First-principles data

compound; space group; method; result
Hf₃CuO; Cmcm; r2SCAN; "⟨q_Bader⟩(Hf) 1.13 e; ⟨q_Bader⟩(Cu) -1.86 e; ⟨q_Bader⟩(O) -1.53 e"
ordered W₀.₅Mo₀.₅NiP₂; P6̄m2; r2SCAN; E_form -0.6 eV/atom
CaCo2Ga2B; P4/mmm; r2SCAN; electronic density of states at the Fermi level N(EF) 0.31 per eV per atom
AgCuZrS₃; Cmcm; r2SCAN; "dE_g/dP 17.2 meV/GPa; theoretical V(dE_g/dV) -1.08 eV; theoretical V(∂Eg^dir/∂V) -0.67 eV; K 62.6 GPa"